Computed values

Calculations on hexagonal LuHBr2 [P63/mmc, hexagonal] with rev-vdW-DF2 yield a hole effective mass mh* harmonically averaged over directions of 1.176 m_0.
Calculations on MoCoNi2 [P4/mmm] with PET-OMat-S (machine-learned potential) yield a K0 of 230 GPa.
With HISS, we obtain for monoclinic Cu2LaCaSi2Ge2 [Cm, monoclinic] (2/2 SL) a calculated band gap of 0.0 eV.
With r2SCAN meta-GGA, we obtain for orthorhombic cesium lanthanum cadmium sulfide CsLaCdS3 [Cmcm, orthorhombic] an atomic volume of 31 Å³/atom.
Calculations on monoclinic ZnRuPt3 intermetallic [P2/m, monoclinic] (1/1 SL) with SevenNet-0 (machine-learned potential) yield an E_f of -0.1 eV per atom.
With DFT-LDA, we obtain for Cd4CoCu3 [P4/mmm] an E_MCA/V (easy axis positive) of 0.140 MJ/m³, a mL (most magnetic element) of 0.093 Bohr magnetons, a Voigt-Reuss-Hill Poisson ratio ν_VRH of 0.387, a longitudinal wave velocity of the polycrystalline aggregate of 4.171 km s⁻¹, a polycrystalline transverse sound velocity of 1.788 km s⁻¹ and a θD^el of 247.0 K.
With HSE06 hybrid DFT, we obtain for orthorhombic Zr4In2AlGa intermetallic [Cmmm, orthorhombic] (2/2 SL) (remark: doubtful: it includes the strain energy of another functional's geometry) an E_f of -0.4 eV per atom.
With r2SCAN meta-GGA, we obtain for monoclinic silver aluminum indium selenide Ag2AlInSe4 [Pm, monoclinic] (1/1 SL) an average nearest-neighbor distance around In (CN = 4) of 2.634 Å and an average nearest-neighbor distance around Al (CN = 4) of 2.443 Å.
Calculations on RbKO2 [C2/m] (2 + 2 superlattice) with HSE06 hybrid DFT yield a median ħω of optical transitions of 11.90 eV.
With DFT-LDA, we obtain for orthorhombic tantalum molybdenum ruthenium silicide TaMoRu2Si2 [Pmm2, orthorhombic] (1/1 SL) (remark: doubtful: it includes the strain energy of another functional's geometry) an E_f of -0.4 eV per atom.
With HSE06 hybrid DFT, we obtain for tetragonal Co2WNbTa2Ti2 [P-4m2, tetragonal] (2/2 SL) a calculated band gap of 0.0 eV.
Calculations on tetragonal Hf2AuAl intermetallic [I4/mmm, tetragonal] with PET-OMat-S (machine-learned potential) yield an atomic volume of 19 Å³/atom.